DFT results

| Crystal | Space group | Case | Functional | Remark | Result |
|---|---|---|---|---|---|
| Rh3GaO6 | Pc, monoclinic | temperature: 900, bands: hse06, carriers: electrons, doping: 19 | r2SCAN's bands fitted to HSE06's (with spin-orbit coupling) | - | HSE06+SOC band gap of the bands used 2.78 eV |
| stannite ZnCu2GeS4 | I-42m, tetragonal | - | DFT (r2SCAN) | - | BTE-calculated LTC along the a axis at room temperature using r2SCAN 9.76 W/m·K; lattice contribution to the thermal conductivity along b at room temperature (Boltzmann transport, r2SCAN meta-GGA) 9.76 W/m·K; κ_L,c(300 K) from DFT (r2SCAN) + phonon BTE 8.49 W/m·K; phonon mean-free-path at a normalised accumulated thermal conductivity of 0.5 at room temperature (Peierls–Boltzmann equation, r²SCAN) 171.0 nm; isotopically pure average lattice thermal conductivity at room temperature (r2SCAN, BTE) 9.44 W/m·K; 4-phonon to total scattering rate ratio for heat-carrying modes (phonon BTE, r2SCAN, 300 K) 13.7 % |
| (01-13)-oriented NbTi3Hf2C2N4 surface | P-3m1, trigonal | - | DFT (PBEsol) | - | γ_surf 1.96 J m-2 |
| AuKH3 | P4/mbm, tetragonal | - | r2SCAN+rVV10 | - | bulk elastic modulus 21 GPa |
| Ti2O3 | C2/c | - | r2SCAN+U | the magnetic order is undecided | magnetic moment 0.00 Bohr magnetons per atom |
| Ag2CaSi2 | Pmma, orthorhombic | - | DFT (r2SCAN) | - | average volume per atom 19.1 Å³ per atom |
| ZnGe2Se | R3m, rhombohedral | - | r2SCAN+rVV10 | - | G 41 GPa; elastic modulus 103 GPa |
| (010)-oriented K3TeSe2Cl surface | Amm2, orthorhombic | - | r2SCAN+rVV10 | - | ionization potential (IP) 3.94 eV |